{"formula": "KTe2Tl", "sg": "I4/mcm", "xc": "vdW-DF-cx", "shear modulus (Hill average) [GPa]": 13.79, "Young's modulus (Hill average) [GPa]": 34.05, "elastic constant C11 [GPa]": 34.50, "elastic constant C12 [GPa]": 15.55, "elastic constant C13 [GPa]": 11.78, "elastic constant C33 [GPa]": 46.00}
{"formula": "marcasite-type CoSe2(010) surface", "case": "film 14.3 angstroms in thickness", "xc": "BEEF-vdW", "density of states within about 0.2 eV of the Fermi level [states/eV per atom]": 0.549}
{"formula": "Al2Hf3(100) surface", "sg": "P42/mnm", "case": "film 3.7 angstroms in thickness", "xc": "hybrid DFT (HSE06)", "density of states within about 0.2 eV of the Fermi level [states/eV per atom]": 0.755}
{"formula": "K2NaNbSe4(001) surface", "sg": "I-42m", "case": "film 10.9 angstroms in thickness", "xc": "DFT (r2SCAN)", "electron affinity [eV]": 3.78}
{"formula": "BCMo2Ta", "sg": "Pmc21", "xc": "DFT (r2SCAN)", "volume [Å³ per atom]": 11.6}
{"formula": "CrP4", "sg": "C2/c", "xc": "vdW-DF2", "remark": "doubtful: it includes the strain energy of another functional's geometry", "energy of formation [eV per atom]": -0.06}
{"formula": "TiV3B4", "sg": "Cm", "xc": "MACE-MPA-0 (machine-learned potential)", "shear modulus (Hill average) [GPa]": 191.3, "Young's modulus (Hill average) [GPa]": 469.0, "highest zone-centre vibration of the computed cell [cm⁻¹]": 702.7, "energy of mixing from VB and TiB in the Cmcm structure [meV/atom]": -18.91, "Poisson's ratio (Hill average)": 0.226, "longitudinal speed of sound in a polycrystal [km/s]": 10.06}
{"formula": "Au3Pd4Sn2", "sg": "C2/m", "xc": "DFT (PBEsol)", "remark": "without LO-TO splitting", "top optical phonon [cm⁻¹]": 174}
{"formula": "Au6Ba7Pd2Sr", "sg": "Fmm2", "xc": "DFT (PBEsol)", "volume [Å³ per atom]": 30.8}
{"formula": "Ba3SrTa2O9", "sg": "P-3m1", "case": "Se substituting for Ta, 1 in 4", "xc": "BLYP", "computed widest gap near the Fermi level [eV]": 2.469, "computed gap between filled and empty levels [eV]": 0.086}
{"formula": "AlMoNTi", "sg": "P-3m1", "case": "neutral titanium on the molybdenum site, periodic cell with 32 atoms", "xc": "HISS", "density of states within about 0.4 eV of the Fermi level [states/eV per atom]": 0.397}
{"formula": "FeSi", "case": "film, in (110) orientation,, thickness ≈ 14 Å", "xc": "DFT (PBEsol)", "lattice constant a [Å]": 2.733, "lattice constant b [Å]": 3.865, "mean distance to the nearest neighbour [Å]": 2.329, "height between the outermost atoms [Å]": 11.72}
{"formula": "HgSeTeZn(110) surface", "sg": "Pmn21", "case": "film 7.7 angstroms in thickness", "xc": "DFT (PBEsol)", "ionization potential [eV]": 5.35}
{"formula": "CaO4Se", "sg": "I41/a", "case": "neutral selenium vacancy, periodic cell with 24 atoms", "xc": "DFT (r2SCAN)", "mean outward shift of the defect site's first shell of neighbours [Å]": -0.331, "largest shift of a host atom [Å]": 1.246}
{"formula": "FeLa2O6Pd(11-20) surface", "sg": "R-3", "case": "film 5.6 angstroms in thickness", "xc": "r2SCAN+rVV10", "remark": "not the ground state; doubtful: it includes the strain energy of another functional's geometry", "surface energy [J/m²]": 0.99}
{"formula": "CrS2", "sg": "R3m", "xc": "PBEsol+DMFT", "largest lasting moment of a d shell in the paramagnet [μB]": 0.000, "largest instantaneous moment of a d shell [μB]": 1.916}